Computed values

We ran r2SCAN on Ta2MoRh (Fm-3m) and found that its ΔE_f is -0.34 eV atom⁻¹.

We ran r²SCAN+U on MgNiO2 (P4/mmm) and found that its ΔE_f is -2.16 eV atom⁻¹.

We ran r2SCAN on NaGeB3 (R-3m) and found that its ΔE_f is -0.10 eV atom⁻¹.

We ran HSE06 on InTa7O19 (P-6c2) and found that its ΔE_f is -2.79 eV atom⁻¹.

When Li2OsTaO6 (Pc) is calculated with r2SCAN, the ΔE_f is -2.22 eV atom⁻¹.

When Na3CoO4 (I-42m) is calculated with r2SCAN, the ΔE_f is -1.36 eV atom⁻¹.

We ran r2SCAN on Tb2SeS3 (Cc) and found that its ΔE_f is -1.94 eV atom⁻¹.

When MnPt2(CN)4 (P-1) is calculated with PBEsol, the ΔE_f is 0.31 eV atom⁻¹.

We ran r2SCAN on CrB2 (chromium diboride) (R-3m) (without spin polarization) and found that its ΔE_f is -0.34 eV atom⁻¹. In experiments on CrB2 (hexagonal, P6/mmm), the formation enthalpy is -125.5 kJ/mol (298 K).

When TlSc2F7 (I4/mmm) is calculated with r2SCAN, the ΔE_f is -3.73 eV atom⁻¹.

We ran PBEsol on InGaTe2 (I4/mcm) and found that its ΔE_f is -0.27 eV atom⁻¹.

We ran r²SCAN+U+rVV10 on VO (vanadium monoxide) (Cmcm) and found that its ΔE_f is -2.13 eV atom⁻¹. Experimentally, VO (face-centred cubic, Fm-3m) has a formation enthalpy of -431.8 kJ/mol, or -2.238 eV/atom (298 K).